Computed values

bare monoclinic HfO2(001), surface Hf atom (bonded to 5 O, and to 2 F of the adsorbate; 1.1 Å below the adsorbate-free surface's top heavy atom) beside reacted NF3 (split into N (on O) and 3 × F (on Hf)), coverage 0.95 per nm² by r2SCAN on r2SCAN+rVV10 geometries (remark: the surface is metastable, as it has a lower form; other products may be lower) => Bader charge of Hf (ground state) 2.69 e, Bader charge of Hf (with the core hole, counting its charge) 2.85 e